Computed values

With vdW-DF-cx, we obtain for Co replacing Ni (CoNi) in tetragonal SrNiGe₃ [I4mm, tetragonal] (1 out of 5) a density of states within about 0.4 eV of the Fermi level of 0.354 states/eV per atom.
Calculations on W replacing Ta (WTa) in trigonal ditantalum nitride [P-31m, trigonal] (1 out of 18) with r2SCAN yield a density of states within about 0.4 eV of the Fermi level of 0.382 states/eV per atom.
With r2SCAN, we obtain for a neutral Si-site vacancy (v_Si) (next to 8 Mo and 2 Si) in monoclinic TaVMo₈Si₆ [C2, monoclinic] (32-atom simulation cell) a density of states within about 0.4 eV of the Fermi level of 0.628 states/eV per atom.
With r2SCAN, we obtain for Sr replacing Ca (SrCa) in cubic CaMgAl₄ [F-43m, cubic] (1 out of 8) (remark: doubtful) a density of states within about 0.4 eV of the Fermi level of 0.487 states/eV per atom.
With r2SCAN, we obtain for a neutral Zn-site vacancy (VZn) (site 3 of 3) in monoclinic ZrPt₆Zn₅ [C2/m, monoclinic] (36-atom simulation cell) (remark: doubtful) a density of states within about 0.4 eV of the Fermi level of 0.253 states/eV per atom.
Calculations on tetragonal CrMn₂Si [P4/mmm, tetragonal] with PBEsol yield a density of states within about 0.4 eV of the Fermi level of 0.777 states/eV per atom.
With HSE06, we obtain for S replacing Te (STe) in tetragonal GaSiTe₄ [I-4, tetragonal] (1 out of 20) a density of states within about 0.4 eV of the Fermi level of 0.410 states/eV per atom.
With HSE06, we obtain for Mn5Si3-type Zr5Si3 [P63/mcm] a density of states within about 0.4 eV of the Fermi level of 0.368 states/eV per atom.
With HSE06, we obtain for Cd replacing Au (CdAu) in L11-ordered AuCu (1 out of 16) a density of states within about 0.4 eV of the Fermi level of 0.255 states/eV per atom.
Calculations on Fe replacing Pd (FePd) in cubic PdAl₂ [Fm-3m, cubic] (1 out of 16) with HSE06 yield a density of states within about 0.4 eV of the Fermi level of 0.321 states/eV per atom.
Calculations on a neutral Cr-site vacancy (VCr) in tetragonal WCrCo₂ [P4/mmm, tetragonal] (32-atom simulation cell) with HISS yield a density of states within about 0.4 eV of the Fermi level of 0.460 states/eV per atom.
Calculations on P replacing Te (PTe) (8-fold site) in tetragonal Ni₆GeTe₂ [I4mm, tetragonal] (1 out of 8) with r2SCAN yield a density of states within about 0.4 eV of the Fermi level of 0.587 states/eV per atom.